Computed values

formula & case & functional & remark & result \\
\hline
thermal ALD of NiSi2 on Si-terminated NiSi2(111) from NiCp(NO), then SiHCl3, then H2 & doses: 10 Pa for 2 s then 100 Pa for 10 s then 100 Pa for 10 s, with 5 s purges & a mean-field microkinetic model on r²SCAN+rVV10//rev-vdW-DF2 (worse than guessing on published processes) & this model missed its lab check; growth from the precursor alone may be false; the model has no sink for the precursor's carbon, so any that stays limits growth; some by-products' volatility is assumed; saturation is unsure, as dense layers rebuild the surface; no growth of NiSi2, with solid Si3N4 favoured; that may be false, as this functional puts deposition too far uphill; not yet steady & net growth per cycle (GPC) of Ni at 200 °C 0.033 atoms/nm²; net growth per cycle (GPC) of Si at 200 °C 0.00 atoms/nm² \\
thermal ALD process for NiSi with Ni(CH₂CHCH₂)₂ as the first precursor and Si₃H₈ as the second reactant on Ni- and Si-co-terminated NiSi(111) & doses: 10 Pa for 2 s then 100 Pa for 10 s, with 5 s purges & a mean-field microkinetic model on optB88-vdW//rev-vdW-DF2 (worse than guessing on published processes) & this model missed its lab check; growth from the precursor alone may be false; the model has no sink for the precursor's carbon, so any that stays limits growth; self-limited growth, off the film's composition, with solid C favoured & net growth per cycle (GPC) of Ni at 300 °C 1.8 atoms/nm²; net growth per cycle (GPC) of Si at 300 °C 3.5 atoms/nm² \\
thermal ALD of Ni2Si on Ni-terminated δ-Ni2Si(100) (axes b < a < c) from Ni(dmap)2, then SiH2I2 & doses: 10 Pa for 2 s then 100 Pa for 10 s, with 5 s purges, dmap: 1-dimethylamino-2-propoxide & a mean-field microkinetic model on RPBE//rev-vdW-DF2 (worse than guessing on published processes) & this model missed its lab check; growth from the precursor alone may be false; the model has no sink for the precursor's carbon, so any that stays limits growth; some by-products' volatility is assumed; saturation is unsure, as dense layers rebuild the surface; no growth of Ni2Si; that may be false, as this functional puts deposition too far uphill & net growth per cycle (GPC) of Ni at 300 °C 0.018 atoms/nm²; net growth per cycle (GPC) of Si at 300 °C 0.036 atoms/nm²; net growth per cycle (GPC) of Ni at 400 °C 0.055 atoms/nm²; net growth per cycle (GPC) of Si at 400 °C 0.11 atoms/nm² \\